Simulation summary

We ran PBEsol on antimony substituting for tin (Sb_Sn) in hexagonal CrSnO2 in P63/mmc (1 of 8 replaced) and found that its average DOS within approximately ±0.4 eV of the Fermi level is 0.183 states/eV per atom, its spin polarization near EF is 40.17 %, its total magnetic moment per cell is 23.61 Bohr magnetons and its max. atomic spin moment ms is 2.559 Bohr magnetons.
We ran optPBE-vdW on Ti2Se3 in R-3c and found that its average DOS within approximately ±0.2 eV of the Fermi level is 0.753 states/eV per atom.
We ran HSE06 on the (100) surface of orthorhombic GaAl4PAs4 in Imm2 (thickness t = 8.0 Å) and found that its surface energy σ is 0.81 J m-2.
When the (11-20) surface of rhombohedral Sc3S2 in R-3m (thickness t = 5.3 Å) is calculated with r2SCAN, the surface energy σ is 1.21 J m-2.
When tin substituting for bismuth (Sn_Bi) in monoclinic Cs3Bi2 in C2/c (dopant: Sn, 25%) is calculated with r2SCAN, the average DOS within approximately ±0.4 eV of the Fermi level is 0.842 states/eV per atom.
We ran HSE06 on the neutral barium vacancy (V_Ba) in tetragonal BaYIn2 in P4/mmm (pure-element reservoirs, 32-atom supercell) (remark: doubtful: it includes the strain energy of another functional's geometry) and found that its defect formation energy is 1.82 eV.
We ran N12 on a (100) film of Y2RhSi2 (about 13 Å thick (on the ordered crystal's own axes), with Lu for the outermost Y) and found that its average DOS within approximately ±0.2 eV of the Fermi level is 0.639 states/eV per atom.
When Cd substituting for Pd (site 4 of 4) in Pt2Pd9Cu in P4/mmm (11.1% Cd) is calculated with r2SCAN, the average DOS within approximately ±0.4 eV of the Fermi level is 1.179 states/eV per atom.
We ran r2SCAN on cubic Ni12ZnGe3 in Im-3m and found that its magnetic moment per atom is 0.16 μB per atom.
When hafnium substituting for scandium (Hf_Sc) in tetragonal MgY2ScC in P4/mmm (1 of 6 replaced) is calculated with HLE17, the average DOS within approximately ±0.4 eV of the Fermi level is 0.864 states/eV per atom.
When the (010) surface of monoclinic CuP4 in P21/c (thickness t = 7.3 Å) is calculated with r²SCAN+D3(BJ)-ATM, the work function Φ is 5.20 eV.
We ran HSE12s on the (110) surface of tetragonal Fe2Co in I4/mmm (thickness t = 5.9 Å) (remark: doubtful: the cells may be in different spin or electronic states, so their differences needn't come from the stated change) and found that its average DOS within approximately ±0.2 eV of the Fermi level is 0.262 states/eV per atom, its spin polarization near EF is 0.84 % and its max. atomic spin moment ms is 3.375 Bohr magnetons.
We ran PET-MAD-S 1.6 (machine-learned potential) on monoclinic Cd5STe2Se2 in Cm (remark: doubtful: the cell and its end members may not have kept one structure) and found that its ΔE_mix vs. C2/m Cd5STe4 and C2/m Cd5SSe4 is 10.83 meV per atom.
When antimony substituting for zirconium (Sb_Zr) in triclinic Hf2ZrS4Se2 in P1 (1 of 4 replaced) is calculated with PET-OMat-S+D3(BJ) (machine-learned potential), the energy of substitution is 4.21 eV.
When the neutral selenium vacancy (V_Se) in tetragonal Cd4MnSe4Te in I-4 (30-atom host supercell) is calculated with PBEsol+DMFT, the largest persistent d-electron local moment in the paramagnet is 4.844 Bohr magnetons and the largest instantaneous d-shell magnetic moment is 4.860 Bohr magnetons.
We ran WC on rhombohedral MoCo2Si3 in R3m and found that its calculated band gap Eg is 0.26 eV.
When the neutral strontium vacancy (V_Sr) (16-fold site) in monoclinic Sr3Pd8Au in C2/m (pure-element reservoirs, 36-atom supercell) is calculated with PBEsol, the defect formation energy is 3.04 eV.
We ran PET-OMat-S (machine-learned potential) on Ba4CuZn in P4/mmm and found that its E_f is -0.05 eV per atom.
We ran MACE-MPA-0 (machine-learned potential) on tetragonal NbRu3Ge2 in P4/mmm and found that its E_f is -0.28 eV per atom.
We ran LDA on a neutral C interstitial in Nb12InSb3 in Pmmm (32-atom cell, from the pure elements) (remark: doubtful: it includes the strain energy of another functional's geometry) and found that its defect formation energy is 1.30 eV.
We ran revTPSS on monoclinic Ba3CaPd2O6 in C2 (remark: doubtful: it includes the strain energy of another functional's geometry) and found that its E_f is -2.02 eV per atom.
When a neutral Si-on-Zn antisite (4-fold site) in Ba3Zn4Si4 in Immm (33-atom cell, from the pure elements) is calculated with PET-OMAD-S (machine-learned potential), the defect formation energy is 0.25 eV.
We ran PBEsol on the (100) surface of In2Ga2S3Se3 in C2 (4.8 Å film) and found that its mean nearest-neighbor separation is 2.450 angstrom, its slab thickness between the outermost nuclei is 3.405 angstrom and its minimum interatomic distance is 2.316 angstrom.
We ran HSE06 on the (010) surface of orthorhombic Au3In2Sb in Cmcm (thickness t = 7.4 Å) and found that its work function Φ is 4.21 eV.